DFT results

compound, space group, case, method, remark, density of states N(E) averaged over approximately EF ± 0.2 eV [states/eV per atom]
ZrGa2Al, I-4m2, "(100) surface, 7.7 Å film", r2SCAN+SOC, -, 0.495
Mg4ZnGa, P4/mmm, "(110) surface, d_slab = 11.5 Å", DFT (r2SCAN), doubtful, 0.410